formula  system  functional  remark  result
hydroxyl-covered anatase TiO$_{2}$(001) with a terminal OH density of 4.7 × 10¹⁴ cm⁻²  O atom (in C2H4O; bonded to C, and to Ti of the surface) of reacted MeCHO (turned into C2H5O2 (with OH from the slab, on Ti)), coverage 0.78 per nm²  r2SCAN+rVV10  the real surface's full reconstruction is left out; other products may be lower  bond distance R(O–C) 1.41 Å; O(adsorbate)-Ti(surface) bond distance 1.78 Å; Δz above the uppermost heavy atom of the adsorbate-free surface 0.0 Å
low-cristobalite SiO$_{2}$ (101) facet terminated by single silanols at 4.9/nm²  O atom (in C4H11O2Si; bonded to C and Si; accepting an H bond from O; one of 2 alike) of the adsorbed product of the step O-Si(OEt)3* → O-SiH(OEt)2* + MeCH=O (earlier: Si(OEt)4 binds at O-H and loses OEt as EtOH), coverage 0.61 per nm²  r2SCAN+rVV10  the product may have lower forms  bond distance R(O–C) 1.45 Å; bond distance R(O–Si) 1.63 Å; acceptor···H separation in the H bond accepted from O–H 1.85 Å; Δz above the uppermost heavy atom of the adsorbate-free surface 1.4 Å
hydroxylated α-Al2O3(0001), with 15.3 bridging OH per nm²  O atom (in a molecule with no bond to the surface; bonded to C; accepting 2 H bonds from O) of intact adsorbed tBuCOOH, coverage 0.73 per nm²  r2SCAN+rVV10  -  bond distance R(O–C) 1.23 Å; length of the shortest hydrogen bond accepted from O (H to acceptor) 1.84 Å; Δz above the uppermost heavy atom of the adsorbate-free surface 2.6 Å
bare Co(0001)  O atom (in CO; bonded to C; one of 2 alike) of the adsorbed product of the step Co(C5H5)(CO)* → Co(C5H5)* + CO* (earlier: CoCp(CO)2 dissociates at its bond to CO), coverage 1.19 per nm²  r2SCAN+rVV10  the product may have lower forms  bond distance R(O–C) 1.15 Å; Δz above the uppermost heavy atom of the adsorbate-free surface 3.0 Å
distorted form of the adsorbate-free c-TaN(100) surface  O atom (bonded to C and Ti, and to Ta of the surface; one of 4 alike) of intact adsorbed Ti(OiPr)4, coverage 0.65 per nm²  r2SCAN+rVV10  the thin slab distorts; the surface is metastable, as it has a lower form  bond distance R(O–C) 1.43 Å; bond distance R(O–Ti) 2.09 Å; O(adsorbate)-Ta(surface) bond distance 2.12 Å; Δz above the uppermost heavy atom of the adsorbate-free surface 1.5 Å